{"formula": "the gas-phase ion-pair formation e⁻ + RuS3 → RuS2⁺ (rearranged) + S⁻ + e⁻", "xc": "CCSD(T)//ωB97X-D3(BJ)", "remark": "not checked against measurements; some of this molecule's thresholds have a large triples correction", "thermochemical threshold energy at 0 K [eV]": 10.26}
{"formula": "electron-impact fragmentation of LaCl3(NH3) gas into the anion LaCl3⁻ and the cation NH3⁺", "xc": "CCSD(T)//ωB97X-D3(BJ)", "remark": "not checked against measurements", "thermochemical threshold energy at 0 K [eV]": 9.87}
{"formula": "the gas-phase dissociative ionization e⁻ + AlOCl2 → AlOCl⁺ + Cl + 2 e⁻", "xc": "PBE0-D3(BJ)//ωB97X-D3(BJ)", "remark": "not checked against measurements", "thermochemical threshold energy at 0 K [eV]": 13.18}
{"formula": "gas-phase dissociative ionization e⁻ + iPrCpH → C8H11⁺ (SMILES C[C](C)C1=CC=CC1) + H + 2 e⁻", "case": "parent molecule: 1-isopropylcyclopentadiene", "xc": "ωB97M-V//ωB97X-D3(BJ)", "thermochemical threshold energy at 0 K [eV]": 9.55}